gas-phase protonolysis TS for TaBr₅ + (CH₃)₂NNH₂ → Ta(CH₃N(CH₃)NH)Br₄ + HBr, on the singlet potential energy surface; ωB97X-D3(BJ); d(Ta–Br) of the breaking bond 2.89 angstrom; Mayer bond order of the scissile tantalum–bromine bond 0.48; d(H–N) of the breaking bond 1.45 angstrom; Mayer bond order of the scissile hydrogen–nitrogen bond 0.21; length of the forming Ta–N bond 2.10 angstrom; forming-bond Ta-N Mayer BO 1.27